SnSi$_{6}$C (space group P$\bar{4}$2m)
functional: GFN1-xTB (tight binding)
C11: 145.0 GPa
C12: 83.38 GPa
C13: 80.86 GPa
C33: 135.5 GPa
C44: 49.55 GPa

PbMn$_{2}$ (space group P6$_{3}$/mmc)
functional: r2SCAN
remark: doubtful
C11: 56.55 GPa
C12: 77.61 GPa
C13: 8.57 GPa
C33: 132.6 GPa
C44: 17.33 GPa
highest Γ-point phonon frequency of the simulation cell: 175.1 cm⁻¹

BeNaRb$_{2}$F$_{6}$ (space group Fm$\bar{3}$m)
functional: HSE06
C11: -11.56 GPa
C12: 71.72 GPa
C44: 12.17 GPa

Sr2MnSnO6 (space group I4/m)
functional: HSE06
remark: doubtful: the cell is unstable against strain in DFT
C11: 309.4 GPa
C12: 98.99 GPa
C13: 115.3 GPa
C33: 320.0 GPa
C44: -265.5 GPa

Rb2CsNbS4 (space group I-42m)
functional: PBEsol
C11: 25.32 GPa
C12: 13.10 GPa
C13: 14.29 GPa
C33: 11.64 GPa
C44: 2.89 GPa

Zr3RhIn3Ge2 (space group P-62m)
functional: PBEsol
remark: doubtful: the cell is unstable against strain in DFT
C11: 125.4 GPa
C12: 146.7 GPa
C13: 103.5 GPa
C33: 168.3 GPa
C44: 52.36 GPa

NbYGe (space group P4/nmm)
functional: HSE06
remark: doubtful: the cell is unstable against strain in DFT
C11: 129.7 GPa
C12: 135.0 GPa
C13: 61.82 GPa
C33: 191.3 GPa
C44: 68.64 GPa

Sn$_{2}$CaSrN$_{4}$ (space group P4mm)
functional: PBEsol
remark: doubtful: the cell is unstable against strain in DFT
C11: 102.0 GPa
C12: 172.9 GPa
C13: 56.82 GPa
C33: 202.2 GPa
C44: -398.0 GPa